DFT results

At the transition-state theory on ωB97M-V//r2SCAN+rVV10 level, the reaction O-H* + O-Mg(C5H5)* → (O)2Mg* + CpH (later ligand exchange; following O-H* + MgCp2 → O-Mg(C5H5)* + CpH; the grafted Mg is bonded to one O and one OH of the surface) on amorphous SiO2 with 4.1 OH/nm² (1.45 nm² simulation cell) (remark: r2SCAN+rVV10 missed its lab check on barriers; one patch of a glass that a learned potential made; the products lie above the transition state) shows a decadic logarithm of the kinetic constant for passing over the barrier, k in s⁻¹, at 100 °C of 4.2, a decadic logarithm of the kinetic constant for passing over the barrier, k in s⁻¹, at 200 °C of 6.0, a decadic logarithm of the kinetic constant for passing over the barrier, k in s⁻¹, at 300 °C of 7.2 and a decadic logarithm of the kinetic constant for passing over the barrier, k in s⁻¹, at 400 °C of 8.0.